With HSE06 hybrid DFT, we obtain for a Ga vacancy near the interface of Si<sub>3</sub>N<sub>4</sub> on polar Al<sub>0.25</sub>Ga<sub>0.75</sub>N (3.2 Å from interface 1 toward the Al<sub>0.25</sub>Ga<sub>0.75</sub>N bulk, metal-polar (0001) Al<sub>0.25</sub>Ga<sub>0.75</sub>N/Si<sub>3</sub>N<sub>4</sub> boundary, bonds to 4 N) (remark: one site in one model; the defect moves or rebonds away from this site; this method missed its lab check) a 14N isotropic hyperfine interaction at the main spin-bearing atom, charge state +4 of 31.4 MHz.